{"formula": "monoclinic (P21/c) Hf0.5Zr0.5O2 with Gd on 12.5% of the cation sites, Ti on 6.25% of the cation sites and compensating vacancies on 3.12% of the O sites", "case": "stress-free, one quasi-random Hf13Zr13Gd4Ti2O62 cell", "xc": "HSE06 hybrid DFT", "remark": "not checked against measurements", "mean optical dielectric constant": 4.32}
{"formula": "zinc-blende Ge0.5Si0.5", "case": "La-for-Ge substitution, ordered model, charge -1, La relaxed off the site, like an interstitial beside a vacancy, no free-carrier scattering", "xc": "PBEsol (partly with r2SCAN force constants) + T-matrix and Boltzmann transport", "remark": "the same calculation in r2SCAN missed its lab check on dopants that give free carriers; from a small supercell, whose images affect the defect strongly; the real, disordered material conducts heat much less well; rough, as an atom is too loosely held to be harmonic", "lattice contribution to the thermal conductivity at 300 K with 1 × 10¹⁷ defects per cm³ [W m-1 K-1]": 106, "lattice component of the thermal conductivity at 300 K with 1 × 10¹⁸ defects per cm³ [W m-1 K-1]": 91.9, "lattice thermal conductivity (LTC) with 1 × 10^19 defects/cm^3 at T = 300 K [W m-1 K-1]": 54.7, "lattice thermal conductivity κL (300 K, 1e20 defects/cm³) [W m-1 K-1]": 19.2}
{"formula": "a-In–Ga–Zn–O with cation ratio In:Ga:Zn = 1:1:4", "case": "O atom (neighbours Zn at 1.94 Å (which has 3 O), Zn at 1.95 Å (4 O), In at 2.07 Å (6 O), Zn at 2.17 Å (5 O); 3.28 Å from the defect) at an O vacancy (charge +1; the missing O was bonded to 4 Zn; nearest metals Zn at 1.8 Å, Zn at 1.9 Å, Zn at 2.0 Å, Zn at 3.0 Å and Zn at 3.3 Å)", "xc": "HSE06 on r2SCAN geometries", "remark": "a learned potential made the glass; it may ionize in a larger cell; this form is never the stable one in HSE06", "l = 0 component of the spin population in the atom's PAW augmentation sphere [electrons]": 0.006, "p-electron spin moment of the atom within its PAW sphere [electrons]": 0.026}
{"formula": "(100) 180° DW in polar Pca21-phase ZrO2", "case": "with the tetragonal pattern kept and the polar layers in register, at -1% biaxial strain across the polar axis", "xc": "r2SCAN+rVV10", "remark": "not checked against measurements", "calculated energy gap (of a single domain, on the supercell's k-mesh) [eV]": 4.39, "calculated energy gap (with the walls, on the supercell's k-mesh) [eV]": 4.32, "valence band maximum relative to that of a single domain [eV]": 0.03, "CBM relative to the single-domain CBM [eV]": -0.05}
{"formula": "HfO2(-111) (monoclinic, clean surface)", "case": "C atom (in C9H17HfN2; bonded to H, 2 C and Hf; one of 5 alike) of the adsorbed product of the step HfCp(NMe2)3 → Hf(C5H5)(NMe2)2* + NMe2*, coverage 0.76 per nm²", "xc": "r2SCAN ΔSCF on r2SCAN+rVV10 geometries", "remark": "not checked against measurements; the product may have lower forms", "C 1s core-level shift with respect to C bound to H, 2 C and Hf in gas-phase CpHf(NMe2)3 [eV]": 0.07, "initial-state part of the C 1s shift (relative to C bonded to H, 2 C and Hf in gaseous HfCp(NMe2)3) [eV]": 1.00, "final-state (screening) part of the C 1s shift (relative to C bonded to H, 2 C and Hf in gaseous HfCp(NMe2)3) [eV]": -0.93}
{"formula": "the reaction CH3Br* → CH3* + Br* on Al-terminated Al3Ti(110)", "xc": "harmonic transition-state theory on optB88-vdW//rev-vdW-DF2", "remark": "the same calculation in rev-vdW-DF2 missed its lab check on barriers", "base-10 logarithm of the forward reaction rate constant in s⁻¹ at 200 °C": 6.8, "base-10 logarithm of the forward reaction rate constant in s⁻¹ at 300 °C": 7.8, "base-10 logarithm of the forward reaction rate constant in s⁻¹ at 400 °C": 8.5, "log10(k_rev/s⁻¹) at 300 °C, per site at unit coverages": -5.5, "log10 of the reaction probability per gas-surface collision at 300 °C": -3.7}
{"formula": "gas-phase reaction Ru(C2H5)Cp(CO) + Si(OH)(OSiH3)3 → RuH(OSi(OSiH3)3)(C2H5)Cp(CO)", "case": "second reactant: a molecular model of a lone silanol; surface modeled: silica", "xc": "PW6B95-D3(BJ)//ωB97X-D3(BJ)", "remark": "not checked against measurements; a species has a lower, rearranged form", "ΔH of reaction at 298 K [kJ/mol]": 21.1}
{"formula": "CH3O(ads) on Ru(10-11)", "xc": "optB88-vdW//rev-vdW-DF2", "remark": "the same calculation in rev-vdW-DF2 missed its lab check", "ΔE_form with CH4, H2O and H2 gases as the energy reference [eV]": 0.01}
{"formula": "carbon", "sg": "Fd-3m", "case": "H in an interstitial position complexed with the vacancy, charge 0, spin 3/2, about C3v symmetry, nucleus: H with 1 C at 1.12 Å, part of the defect, 1.95 Å from the atom with the most spin", "xc": "HSE06 hybrid DFT", "remark": "a state with opposed spins is lower; not HSE06's ground state", "¹H principal hyperfine coupling constant (smallest in magnitude) [MHz]": -6.31, "middle principal ¹H HFC value by magnitude [MHz]": -6.31, "largest-magnitude eigenvalue of A(¹H) [MHz]": 15.0}
{"formula": "bare (010) surface of NiSi (space group Pnma, b < a and b < c)", "case": "surface Si atom (bonded to 4 Ni and Si, and to O of the adsorbate; 0.1 Å below the adsorbate-free surface's top heavy atom; one of 2 alike) beside intact adsorbed hexafluoroacetylacetone (enol), coverage 0.89 per nm²", "xc": "r2SCAN on r2SCAN+rVV10 geometries", "remark": "the thin slab distorts; the surface is metastable, as it has a lower form", "initial-state Bader charge of Si (no core hole) [e]": 0.83, "Bader charge of Si with the core hole (hole charge included) [e]": 0.13, "spread of initial-state Si 2p3/2 binding-energy shifts over like sites (maximum minus minimum) [eV]": 0.09}
{"formula": "Ge(100)-(2×1) surface made up of H–Ge–Ge–SH dimers with all SH groups on one side of the row", "case": "band of the S-H stretch of SH bonded to Ge (4 modes per cell), 1.3 nm² cell", "xc": "DFT (PBEsol)", "remark": "not checked against measurements", "IR intensity per cell with the field normal to the surface [km/mol]": 0.4}
{"formula": "gaseous AlClI", "case": "name: chloroiodoaluminium", "xc": "ωB97M-V//ωB97X-D3(BJ)", "contribution of aluminum 3s atomic orbitals to the molecular orbital that loses an electron on vertical ionization [%]": 41, "contribution of iodine 5p atomic orbitals to the molecular orbital that loses an electron on vertical ionization [%]": 22, "contribution of aluminum 3p atomic orbitals to the molecular orbital that loses an electron on vertical ionization [%]": 20, "contribution of chlorine 3p atomic orbitals to the molecular orbital that loses an electron on vertical ionization [%]": 11, "fraction of the orbital vacated by vertical ionization not spanned by the occupied free-atom shells [%]": 6, "√⟨r²⟩ of the orbital emptied upon vertical ionization [Å]": 2.0}
{"formula": "reaction Mo(N(CH3)2)3(NH)* → Mo(N(CH3)2)3* + NH* on Mo/N-terminated β-Mo2N(001)", "xc": "optB88-vdW//rev-vdW-DF2", "remark": "the same calculation in rev-vdW-DF2 missed its lab check", "Ea from the adsorbed reactant [eV]": 1.08}
{"formula": "a-InGaZnO4 obtained at a quenching rate of 3 K ps⁻¹", "case": "O atom (bonded to 3 In; to 3 In and 1 Ga without the defect; 2.63 Å from the defect) at an O vacancy (charge +2; the missing O was bonded to 1 In, 1 Ga and 1 Zn; nearest metals Zn at 2.2 Å, Ga at 2.5 Å, In at 2.7 Å, Ga at 3.2 Å and In at 3.4 Å)", "xc": "r2SCAN meta-GGA", "remark": "such values missed their lab check; a learned potential made the glass", "¹⁷O quadrupolar coupling constant C_Q [MHz]": 4.20, "η (EFG)": 0.57}
{"formula": "SrHfO3 perovskite", "case": "(111) film at 0% biaxial strain, space group Pnma, pseudocubic axes a ≤ b ≤ c", "xc": "DFT-LDA", "remark": "not checked against measurements", "lattice parameter along the a axis [Å]": 4.028, "b lattice parameter [Å]": 4.044, "c-axis lattice constant [Å]": 4.044, "Vf.u. [Å^3]": 65.88, "mean bridging-anion bond angle between neighbouring octahedra [degrees]": 155.6, "max(abs(α − 90°), abs(β − 90°), abs(γ − 90°)) [degrees]": 0.2}
{"formula": "amorphous indium zinc oxide with an atomic In:Zn ratio of 1:2", "case": "O atom (bonded to 2 In and 2 Zn at 2.02 to 2.19 Å), defect-free, quenched sample 1", "xc": "HSE06 on r2SCAN geometries", "remark": "such values missed their lab check; a learned potential made the glass", "¹⁷O quadrupolar coupling constant C_Q [MHz]": 2.12}
{"formula": "an isolated pair of neutral Si and Tc atoms", "case": "lowest electronic state found, head-on collision, by centre-of-mass energy", "xc": "scalar-relativistic MP2", "remark": "not checked against measurements", "minimum interatomic separation R_min in a collision at 1000 eV [Å]": 0.522, "minimum interatomic separation R_min in a collision at 3000 eV [Å]": 0.3519}
{"formula": "dinickel silicide(110) slab", "sg": "Pnma", "case": "outer planes as cut: Ni/Ni/Ni/Ni at depths of 0.0/0.4/0.6/1.0 Å, axes: 5.0 × 3.7 × 7.0 Å", "xc": "optB88-vdW//rev-vdW-DF2", "remark": "not checked against measurements", "workfunction [eV]": 4.86, "observed": "Ni2Si (Pnma): work function = 4.94 eV"}
{"formula": "CN adlayer on the Al-terminated Al3Ta (110) facet", "case": "1.4 nm² cell", "xc": "rev-vdW-DF2", "remark": "the surface itself rearranges", "work function for an areal density of 4.3 adsorbates per nm² [eV]": 4.65, "work function for an areal density of 5.7 adsorbates per nm² [eV]": 4.83}
{"formula": "2H-tungsten diselenide", "case": "Ni in an interstitial position", "xc": "r2SCAN+rVV10", "nickel Bader net charge at a total defect charge of +1 [e]": 0.32, "nickel Bader net charge at a total defect charge of 0 [e]": 0.21}
{"formula": "gas-phase ion-pair formation e⁻ + InMe(acac) → In(acac)⁺ + CH3⁻ + e⁻", "case": "acac: acetylacetonato", "xc": "ωB97M-V//ωB97X-D3(BJ)", "remark": "not checked against measurements", "minimum energy thermochemically required for the reaction at 0 K [eV]": 8.52}
{"formula": "clean (0001) surface of ruthenium in comparison with amorphous SiO2 bearing 4.1 OH per square nanometer", "case": "initial uptake of (1-ethyl-1,4-cyclohexadiene)(ethylbenzene)ruthenium after the inhibitor aniline (100 Pa; a layer with a one-molecule gap in each cell wherever it stays), precursor at 10 Pa", "xc": "transition-state theory on rev-vdW-DF2//r2SCAN+rVV10 (no better than guessing on published processes)", "remark": "this method missed its lab check on sticking probabilities; first steps on ideal surfaces, not a film's selectivity; one patch of a glass that a learned potential made; the limits are for a further step that takes 1 s or no time; the reference surface relaxed to a lower form; the slab has a lower form; this approach missed its lab check on selectivity; uptake on Ru(0001) may be too high; uptake on SiO2 is rough", "lower bound on the orders of magnitude by which uptake is faster on Ru(0001) than on SiO2 at 150 °C": 0.5, "lower bound on the orders of magnitude by which uptake is faster on Ru(0001) than on SiO2 at 250 °C": 1.4, "lower bound on the orders of magnitude by which uptake is faster on Ru(0001) than on SiO2 at 350 °C": 2.1, "log10(uptake rate on Ru(0001) / uptake rate on SiO2) at 150 °C, upper limit": 6.6, "log10(uptake rate on Ru(0001) / uptake rate on SiO2) at 250 °C, upper limit": 9.2, "log10(uptake rate on Ru(0001) / uptake rate on SiO2) at 350 °C, upper limit": 9.3}
{"formula": "a 6-atom W cluster on bare TiC(100)", "case": "lowest form found, unreacted with the surface", "xc": "r2SCAN+rVV10", "remark": "this method missed its lab check; rests on an intact structure that is metastable against reacting with the surface", "energy required to break up into separate 3- and 3-atom clusters on the surface [eV]": 4.02}
{"formula": "gas-phase reaction GeF2(OH)2 → GeF2(OH) + OH", "xc": "ωB97M-V//PBE0-D3(BJ)", "remark": "not checked against measurements", "bond-breaking enthalpy at 298 K [kJ/mol]": 428.4, "ΔG_rxn at 298 K and 1 bar [kJ/mol]": 380, "ΔG_rxn at 500 K and 1 bar [kJ/mol]": 347, "ΔG_rxn at 700 K and 1 bar [kJ/mol]": 314}
{"formula": "amorphous indium gallium oxide with an atomic In:Ga ratio of 1:1", "case": "O atom (bonded to 2 In and 1 Ga at 1.88 to 2.15 Å), defect-free, quenched sample 2", "xc": "r2SCAN meta-GGA", "remark": "such values missed their lab check; a learned potential made the glass", "¹⁷O quadrupolar coupling constant C_Q [MHz]": 5.32, "η (EFG)": 0.56}
{"formula": "diamond cubic silicon", "case": "F in an interstitial position complexed with Au on a lattice site, charge +1, spin 1/2, about Cs symmetry, nucleus: Si with 4 Si at 2.34 to 2.36 Å, 5.79 Å from the atom with the most spin", "xc": "HSE06 hybrid DFT", "remark": "the isotropic part lacks core polarization", "isotropic HFCC of ²⁹Si [MHz]": -13.1, "²⁹Si anisotropic HFCC A_aniso (A∥ = A_iso + 2A_aniso) [MHz]": -2.15}
{"formula": "dried a-SiO2 substrate with strained Si exposed at the surface and free OH at 1.4 groups/nm²", "case": "reaction O-H* + SiMe3(NMe2) → O-SiMe3* + HNMe2 (SiMe3(NMe2) = (dimethylamino)trimethylsilane), 1.45 nm² cell, gas at 10 Pa", "xc": "transition-state theory on optB88-vdW//r2SCAN+rVV10", "remark": "r2SCAN+rVV10 missed its lab check on sticking probabilities; one patch of a glass that a learned potential made; the slab has a lower form; with estimated vibrations", "base-10 logarithm of the unimolecular rate constant from the adsorbed state in s⁻¹ at 250 °C": 2.5}
{"formula": "RuAl", "sg": "Pm-3m", "case": "Nb on Ru's site at the antiphase boundary on (112), with a shift of 1/2[11-1], after sliding sideways from the ideal structure", "xc": "RPBE on r2SCAN geometries", "remark": "not checked against measurements", "ΔE_seg (site adjacent to the fault plane, nearest position, negative = segregation favored) [eV]": -0.923}
{"formula": "HNMe2 adsorbed on hydroxylated wurtzite ZnO(10-10), with 3.0 terminal OH, 3.0 bridging OH and 3.0 H2O per nm²", "case": "coverage 0.75 per nm², intact", "xc": "r2SCAN+rVV10", "shortest hydrogen bond donated by surface O-H groups, H···N distance [Å]": 1.49, "largest change in N-H bond length on adsorption [Å]": 0.016, "largest change in C-N bond length on adsorption [Å]": 0.011}
{"formula": "polar Pca2₁ phase of HfO2 with 6.25 cat.% Y and compensating vacancies on 1.56% of O sites", "case": "stress-free, one quasi-random Hf30Y2O63 cell", "xc": "DFT-LDA", "mean strain-clamped static permittivity, electronic plus ionic": 21.2, "ε11^S (static, a = long axis)": 18.9, "εb at fixed strain (static)": 22.9, "ε33^S (static, polar axis c)": 21.8}
{"formula": "dissociative (e,2e) reaction of gas-phase ICl yielding I⁺ and atomic Cl", "xc": "ωB97M-V//ωB97X-D3(BJ)", "remark": "not checked against measurements", "minimum energy thermochemically required for the reaction at 0 K [eV]": 12.36}
{"formula": "amorphous HfO2 sandwiched between Ti3AlC(001) electrodes", "case": "Ti atom (bonded to 2 O at 2.02 to 2.54 Å, 1 C at 2.14 Å and 3 Al at 2.76 to 3.12 Å; in the electrode's outer plane) in a stack", "xc": "PBEsol ΔSCF on r2SCAN geometries", "remark": "atoms' shifts narrowly missed their lab check; one small model of the interface; the stack's own moments are left out", "BE(Ti 2p3/2) from the Fermi level after calibration against a single measured line [eV]": 455.24, "Ti 2p CLS vs. mean BE inside the electrode [eV]": 0.62, "initial-state Ti 2p binding-energy shift with respect to the average line position in the electrode interior [eV]": 0.86, "Ti 2p BE shift due to final-state effects, relative to the mean BE inside the electrode [eV]": -0.24}